Computed values

Crystal; Symmetry; System; Method; Remark; Energy of formation [eV]
HfPd2Si2; I4/mmm, tetragonal; neutral Si antisite on the Pd site, 25-atom cell, from the pure elements; GGA-PBEsol; -; 1.57
IrB3; P-6m2, hexagonal; neutral missing Ir atom, 72-atom cell, Ir-rich; PET-OMat-S (machine-learned potential); -; 1.25
Sc4PdGa3; P4/mmm, tetragonal; neutral Pd antisite on the Sc site (8-fold site), 32-atom cell, from the pure elements; GGA-PBEsol; -; 0.19
Ni6InSb; P-6m2; neutral H interstitial, 24-atom cell, from the pure elements; GGA-PBEsol; -; -0.42
SrFeCr2O8; P-3m1, trigonal; neutral missing O atom (1-fold site), 36-atom cell, from the pure elements; r²SCAN; doubtful: the run may have ended in a false, metastable or unconverged electronic or spin state; 3.39
Sr2Ti2O5; P4/mmm, tetragonal; neutral missing Sr atom (8-fold site), 36-atom cell, from the pure elements; r²SCAN; -; 3.55
In5N2As2Sb; Cm, monoclinic; neutral missing In atom (site 1 of 5), 30-atom cell, from the pure elements; HSE; doubtful: it includes the strain energy of another functional's geometry; 2.78
GdZnAsO; P4/nmm, tetragonal; neutral Zn antisite on the As site, 32-atom cell, from the pure elements; HSE; doubtful: it includes the strain energy of another functional's geometry; 3.04
B6P5As; Cm, monoclinic; neutral As self-interstitial, 24-atom cell, from the pure elements; rev-vdW-DF2; doubtful: it includes the strain energy of another functional's geometry; 8.82
CsCl2; I4/mmm, tetragonal; neutral interstitial Ar atom, 30-atom cell, Cl-rich; r2SCAN+D4; -; 0.16
Y3Rh2AuZn3; P31m, trigonal; neutral missing Zn atom, 27-atom cell, from the pure elements; DFT-LDA; doubtful: it includes the strain energy of another functional's geometry; 1.71
Mg6SiO8; Fm-3m; neutral Si-on-Mg antisite, 60-atom cell, from the pure elements; HSE; doubtful: it includes the strain energy of another functional's geometry; 6.15
Y8As3Te4Se; R-3m, rhombohedral; neutral missing Te atom (site 2 of 2), 32-atom cell, from the pure elements; SevenNet-l3i5 (machine-learned potential); -; 3.50
Sn2HfSiO6; R3, rhombohedral; neutral Sn self-interstitial, 40-atom cell, from the pure elements; rVV10; -; 1.94
K4AgAuP2; C2/m, monoclinic; neutral missing Ag atom, 32-atom cell, from the pure elements; HSE; doubtful: it includes the strain energy of another functional's geometry; 1.45
Sn3Ge4; P-1, triclinic; neutral missing Sn atom (site 3 of 3), 28-atom cell, Ge-rich; HSE; doubtful: it includes the strain energy of another functional's geometry; 2.63
NbPt6Ga; P4/mmm, tetragonal; neutral missing Pt atom (next to 4 Ga and 8 Pt), 32-atom cell, from the pure elements; r2SCAN+SOC; -; 1.08
ordered Hf0.75Zr0.25O2; P-42m, tetragonal; neutral Zr antisite on the Hf site (site 1 of 2), 24-atom cell, from the pure elements; r²SCAN; -; 0.10
PtCu2Al2; P3m1; neutral Al vacancy (8-fold site), 30-atom cell, from the pure elements; r2SCAN-L; doubtful: it includes the strain energy of another functional's geometry; 1.73
Mo2IrRh; Pmm2, orthorhombic; neutral Rh antisite on the Mo site (site 1 of 2), 32-atom cell, from the pure elements; vdW-DF-C09; doubtful: it includes the strain energy of another functional's geometry; -0.05
Ga7P2As2Sb3; Cm; neutral Ga vacancy (site 6 of 7), 42-atom cell, from the pure elements; r2SCAN+D4; doubtful; 1.97
NbPt5Cu2; C2/m, monoclinic; neutral Nb antisite on the Pt site (next to 4 Nb and 8 Pt), 32-atom cell, from the pure elements; GGA-PBEsol; doubtful: it relaxed to a cell whose proportions differ from the given one's by over 8%; -0.33
Ti5GaSi2; I4/mcm, tetragonal; neutral missing Ti atom (11-fold site), 32-atom cell, from the pure elements; DFT-LDA; doubtful: it includes the strain energy of another functional's geometry; 3.17
Ta2Pt9Al; P4/mmm, tetragonal; neutral interstitial C atom, 24-atom cell, from the pure elements; PET-OMAD-S (machine-learned potential); -; 2.41